Computed values

r2SCAN+rVV10 run on Rb2Sc2HfTe6 (C2/m) finished: absolute value of eQV_zz/h at the scandium nucleus = 3.64 MHz, Sc NQR frequency ν_NQR (highest line) = 0.778 MHz, Vzz at the Hf nucleus = -3.56 ×10²¹ V/m², ηQ(Hf) = 0.38, absolute value of eQV_zz/h at the hafnium nucleus = 290 MHz, Hf NQR frequency ν_NQR (highest line) = 61.3 MHz